First-principles data

## Nb4VC5, (110) surface slab, approximately 9 Å thick, {321} in cubic notation
r2SCAN meta-GGA results
density of states within about 0.2 eV of the Fermi level: 0.404 states/eV per atom

## CuMnBiSe3 (P21/m)
HISS results
remark: not the ground state
computed band gap: 1.0 eV

## triclinic La4BiAs2Te (P-1, #2)
r2SCAN meta-GGA results
volume: 33 Å³/atom

## Ba6NiAu (P-31c), (11-20) surface, 7.7 Å film
MS1 results
work function: 2.2 eV

## orthorhombic Ni4Cu2Ag2In3Sn (Imm2, #44)
MACE-MPA-0 (machine-learned potential) results
shear modulus (Hill average): 30.76 GPa
Young's modulus (Hill average): 82.02 GPa
highest zone-centre vibration of the computed cell: 232.1 cm⁻¹
energy of mixing from Ni2CuAgIn2 and Ni2CuAgSn2 in the Amm2 structure: -7.065 meV/atom
Poisson's ratio (Hill average): 0.333
longitudinal speed of sound in a polycrystal: 3.910 km/s

## rhombohedral Te4O9 (R-3, #148), Mg_Te center (6-fold site), 1/8 substitution
r2SCAN+rVV10 results
net spin moment of the cell: 4.001 μB
largest spin moment on one atom: 0.347 μB

## hexagonal Ta2MoCrN4 (P-6m2, #187)
PET-OMat-S (machine-learned potential) results
energy of formation: -0.7 eV/atom

## tetragonal MgCd2HgSe4 (I-42m, #121)
r2SCAN+D4 results
computed widest gap near the Fermi level: 1.149 eV
computed gap between filled and empty levels: 1.149 eV

## Sc4BiTe3 (Cmmm)
HSEsol+SOC results
computed band gap: 0.0 eV

## hexagonal Au2SnBi (P-6m2, #187)
HSE06 hybrid DFT results
density of states within about 0.2 eV of the Fermi level: 0.393 states/eV per atom

## monoclinic InGa4P2Sb3 (Cm, #8)
r2SCAN meta-GGA results
remark: doubtful: the average over energy may be far from the value at the Fermi level itself, and can even change the other way
density of states within about 0.4 eV of the Fermi level: 0.025 states/eV per atom

## orthorhombic Cs2PdSe2 (Pbam, #55)
r2SCAN+D3(BJ) results
volume: 32 Å³/atom